Computed values

r2SCAN run on RbKSr2Bi2 [P4mm] finished: r2SCAN gap without the coupling = 1.15 eV
r2SCAN run on Cs2Ti2S9 [No. 146] finished: r2SCAN gap without the coupling = 1.25 eV
r2SCAN run on K3Ce2NpN6 [No. 12] finished: r2SCAN gap without the coupling = 1.01 eV
r2SCAN run on Na4Al3Ge3O12I sodalite finished: r2SCAN gap without the coupling = 4.15 eV
r2SCAN run on C13H15ClO7 [No. 1] finished: r2SCAN gap without the coupling = 2.42 eV
r2SCAN run on Cu2HfTe2Se [No. 12] finished: r2SCAN gap without the coupling = 0.48 eV
r2SCAN run on CsKCd2F6 [No. 123] finished: r2SCAN gap without the coupling = 4.01 eV
r2SCAN run on C14H18O10S2 [No. 2] finished: r2SCAN gap without the coupling = 3.28 eV
r2SCAN run on ZnTiSb2O6 [No. 6] finished: r2SCAN gap without the coupling = 3.00 eV
r2SCAN run on CaHgCdF6 [No. 102] finished: r2SCAN gap without the coupling = 3.11 eV
r2SCAN run on Pd2SeBr2 [No. 141] finished: r2SCAN gap without the coupling = 0.74 eV
r2SCAN run on K3InI4 [Cmmm] finished: r2SCAN gap without the coupling = 3.29 eV
r2SCAN run on Sr2BiBr [No. 166] finished: r2SCAN gap without the coupling = 1.01 eV
r2SCAN run on K2InAsCl6 [No. 146] finished: r2SCAN gap without the coupling = 1.24 eV
r2SCAN run on LuSc3(BO3)4 [No. 2] finished: r2SCAN gap without the coupling = 4.74 eV
r2SCAN run on InSe3 [P1] finished: r2SCAN gap without the coupling = 0.92 eV
r2SCAN run on Ca3WO5Cl2 [No. 62] finished: r2SCAN gap without the coupling = 3.92 eV
r2SCAN run on PtSe [P42/mmc] finished: r2SCAN gap without the coupling = 0.20 eV
r2SCAN run on monoclinic LiYO2 finished: r2SCAN gap without the coupling = 4.85 eV
r2SCAN run on C40 CrSi2 [P6222] finished: r2SCAN gap without the coupling = 0.57 eV [experiment: band gap 0.35 eV (C40 hexagonal, indirect)]
r2SCAN run on Cs2NaIrF6 [No. 166] finished: r2SCAN gap without the coupling = 3.10 eV
r2SCAN run on CsNaCdSe2 [No. 119] finished: r2SCAN gap without the coupling = 1.85 eV
r2SCAN run on CsRbK2Sb2O5 [Cm] finished: r2SCAN gap without the coupling = 3.24 eV
r2SCAN run on Na3BiHg2O6 [No. 12] finished: r2SCAN gap without the coupling = 0.54 eV